DFT results

[GGA-PBEsol] Ti3Mo3Ge2Si [P-62m], -1% axial strain in the [0001] direction (remark: without LO-TO splitting): highest phonon wavenumber at q = 0 (without LO–TO splitting) = 457 cm⁻¹
[PET-OMat-S (machine-learned potential)] nickel gallium germanide (Ni4GaGe3) [Im-3m] (remark: without LO-TO splitting): highest phonon wavenumber at q = 0 (without LO–TO splitting) = 209 cm⁻¹